Calculated properties

transition-state theory on HSE06-D3(BJ)//r2SCAN+rVV10 predicts that the reaction Mo(NtBu)2(NMe2)* + H2 → MoH(NtBu)(NHtBu)(NMe2)* on O-Mo(NtBu)2(NMe2)* on amorphous HfO2 (6.7 OH nm⁻²) formed from (tBuN)2(NMe2)2Mo and O-H* by HNMe2 elimination (surface cell area 2.39 nm², p = 10 Pa) (remark: not checked against measurements; one patch of a glass that a learned potential made; other bonds change too; the product can fall back, so it assumes a further step that takes 1 s; the reference surface relaxed to a lower form; with estimated vibrations) has a log10(net TOF / s⁻¹) at 150 °C, without competing reactions of -14.3, a log10(net TOF / s⁻¹) at 250 °C, without competing reactions of -12.3, a log10(net TOF / s⁻¹) at 350 °C, without competing reactions of -12.2 and a log10(net TOF / s⁻¹) at 450 °C, without competing reactions of -12.1.